Simulation summary

HSE06 predicts that Te on S's site beside a vacancy of S across the layer in free-standing monolayer 2H-WS2 (remark: not checked against measurements) has a pair binding energy for neutral defects (> 0 is attractive) of -0.12 eV. r2SCAN gives an O atom (bonded to 3 Ga; 3.12 Å from the defect) at interstitial H (charge +1; as a hydroxyl; nearest metals Ga at 2.5 Å, Ga at 2.5 Å, Ga at 2.6 Å, Ga at 2.8 Å and Ga at 2.8 Å) in Ga2O3 with an amorphous structure (remark: not checked against measurements; a learned potential made the glass; without the cell's charged background, about 0.2 eV higher per unit of positive charge; with the core hole its sign may differ) an O 1s BE shift (initial state only) vs. mean O BE of the defect-free film of -0.11 eV and a change in the atom's initial-state O 1s binding energy on introducing the defect of 0.00 eV. HSE06 gives interstitial Fe in rhombohedral LaAlO3 (space group R-3c) (remark: a lower state may be missing; this method missed its lab check on levels) a spectral width of the emission at room temperature (h⁺ capture, initial q = +1) of 0.64 eV. r2SCAN on HSE06 geometries gives Ag(C) in cubic carbon (space group Fd-3m, no. 227) (charge +1, spin 1, about C3v symmetry, nucleus: C with 4 C at 1.53 to 1.56 Å, 2.55 Å from the atom with the most spin, mean of 3 alike) (remark: in a test radical the isotropic part was over 25% off the all-electron value) an A_iso(¹³C) of 6.92 MHz and an axial component b of the carbon-13 hyperfine tensor (A∥ = a + 2b) of -0.56 MHz.